DFT results

Q: What does HSE06 give for Mg₅Se₃Te₂ [No. 44]?
A: The energy of formation is -1.25 eV per atom.

Task: estimate the r2SCAN+rVV10 result for Al₃Mn₅ [No. 229].
Answer: energy of formation -0.21 eV per atom

Q: What does r2SCAN-L give for VZr₅C₆ [No. 164] (remark: doubtful: it includes the strain energy of another functional's geometry)?
A: The energy of formation is -0.89 eV per atom.

Q: What does PET-OMat-S (machine-learned potential) give for RhNb₄ [No. 87]?
A: The energy of formation is -0.17 eV per atom.

Q: What does r²SCAN give for Cu₂CdO₃ [No. 59]?
A: The energy of formation is -0.85 eV per atom.

Task: estimate the HSE06 result for SnInAu [No. 131].
Answer: energy of formation -0.17 eV per atom

Task: estimate the LDA result for Ni2AuIn [P4/mmm].
Answer: energy of formation -0.15 eV per atom

Task: estimate the PET-OMat-S (machine-learned potential) result for B2 MnZn.
Answer: energy of formation 0.04 eV per atom

Task: estimate the r²SCAN result for Mo₅Ti₂Ta [No. 139].
Answer: energy of formation -0.10 eV per atom

Q: What does HSE06 give for Sn₃Rh₄Nb₄Sb [No. 215]?
A: The energy of formation is -0.66 eV per atom.

Task: estimate the PBEsol result for HfZr2SiO8 [P-42m].
Answer: energy of formation -3.34 eV per atom

Q: What does PBEsol give for AlCuAg₂ [No. 47]?
A: The energy of formation is -0.03 eV per atom.